Simulation summary

[r2SCAN+SOC] hexagonal W2NbZrN4 (P-6m2, #187), neutral W_Nb center, 32-atom cell, from the pure elements (remark: doubtful): formation enthalpy = 2.7 eV
[r²SCAN] tetragonal CoMgB (P4/nmm, #129), neutral Vac_Mg center, 24-atom cell, from the pure elements: formation enthalpy = 1.6 eV
[PET-OMat-S (machine-learned potential)] monoclinic ordered In0.2Ga0.2Al0.6P (Cm, #8), neutral In_i center, 30-atom cell, from the pure elements: formation enthalpy = 3.8 eV
[vdW-DF-C09] monoclinic ordered Mg0.4Cd0.6Se0.6Te0.4 (Cm, #8), neutral Cd_Te center (next to 1 Cd and 3 Mg), 30-atom cell, from the pure elements (remark: doubtful: it includes the strain energy of another functional's geometry): formation enthalpy = 4.0 eV
[r2SCAN+SOC] Ca2Pd3Sb2 (C2/m), neutral Pd vacancy (6-fold site), 28-atom cell, from the pure elements (remark: doubtful: it includes the strain energy of another functional's geometry): formation enthalpy = 1.2 eV
[PET-OMat-S (machine-learned potential)] RhPt2Ga2 (P-3m1), neutral Rh-on-Ga antisite, 45-atom cell, from the pure elements: formation enthalpy = 2.8 eV
[SevenNet-0 (machine-learned potential)] monoclinic LaSr2SbO6 (P21/c, #14), neutral Vac_Sb center, 40-atom cell, from the pure elements: formation enthalpy = 12.6 eV
[HSE] hexagonal AuTi4C2As (P-6m2, #187), neutral Vac_C center, 32-atom cell, from the pure elements (remark: doubtful: it includes the strain energy of another functional's geometry): formation enthalpy = 2.9 eV
[r²SCAN] trigonal AlCo2Ge2 (P-3m1, #164), neutral Vac_Al center, 30-atom cell, from the pure elements (remark: doubtful: it includes the strain energy of another functional's geometry): formation enthalpy = 2.2 eV
[optB88-vdW] trigonal ordered Hf0.8Zr0.2S1.8Te0.2 (P3m1, #156), neutral Vac_S center (site 8 of 9), 45-atom cell, from the pure elements (remark: doubtful: it includes the strain energy of another functional's geometry): formation enthalpy = 3.9 eV
[GGA-PBEsol] rhombohedral ordered Ga0.4Al0.6N (R3m, #160), neutral Vac_Ga center (site 1 of 2), 40-atom cell, from the pure elements: formation enthalpy = 7.5 eV
[HSE] rhombohedral SnAl2CdO6 (R3, #146), neutral Vac_Sn center, 40-atom cell, from the pure elements (remark: doubtful: it includes the strain energy of another functional's geometry): formation enthalpy = 10.9 eV
[BEEF-vdW] trigonal ordered Cd0.375Hg0.25Zn0.375S (P3m1, #156), neutral Vac_S center (site 6 of 8), 48-atom cell, from the pure elements (remark: doubtful: it includes the strain energy of another functional's geometry): formation enthalpy = 3.1 eV
[GGA-PBEsol] hexagonal Al3IrTa2 (P63/mmc, #194), neutral Vac_Ir center, 36-atom cell, from the pure elements: formation enthalpy = 3.3 eV
[optPBE-vdW] monoclinic ordered In0.4Ga0.6As0.2Sb0.8 (Cm, #8), neutral Vac_Ga center (site 3 of 3), 30-atom cell, from the pure elements (remark: doubtful: it includes the strain energy of another functional's geometry): formation enthalpy = 1.6 eV
[r²SCAN] tetragonal InRu3Nb2 (P4/mmm, #123), neutral Ru_In center, 24-atom cell, from the pure elements: formation enthalpy = 2.0 eV
[GGA-PBEsol] trigonal Ga6Zr10N (P-31m, #162), neutral N_Ga center, 34-atom cell, from the pure elements: formation enthalpy = -0.2 eV
[PET-OMat-S (machine-learned potential)] HfGe3Si2N8 (R3m), neutral N vacancy (next to 2 Ge and 2 Si), 28-atom cell, from the pure elements: formation enthalpy = 2.6 eV
[HSE] orthorhombic LaBaNO (Pmc21, #26), neutral Vac_Ba center, 32-atom cell, from the pure elements: formation enthalpy = 5.0 eV
[SCAN] YPdAl5 (P4/mmm), neutral Pd vacancy, 28-atom cell, from the pure elements (remark: doubtful: it includes the strain energy of another functional's geometry): formation enthalpy = 3.6 eV
[GGA-PBEsol] tetragonal Pt2Zr2Sr (I4/mmm, #139), neutral Pt_i center, 25-atom cell, from the pure elements: formation enthalpy = -0.5 eV
[GGA-PBEsol] rhombohedral AlRu4Nb2Ti (R-3m, #166), neutral C_i center, 32-atom cell, from the pure elements: formation enthalpy = 0.6 eV
[PET-OMat-S (machine-learned potential)] tetragonal TlPt5P (P4/mmm, #123), neutral N_i center, 28-atom cell, from the pure elements: formation enthalpy = 2.4 eV
[r2SCAN+D3(BJ)] monoclinic Ga4InNAs4 (Cm, #8), neutral In_Ga center (site 1 of 4), 30-atom cell, from the pure elements: formation enthalpy = 0.5 eV